Computed values

Ag2CoBi (space group Fm-3m, #225) / PBE / highest spin moment of any atom: 1.480 μ_B
In2NP (space group R3m, #160) / PBE (remark: doubtful: the result may have an error that comes from the set-up or the analysis) / average first-shell bond length around the In site: 2.344 Å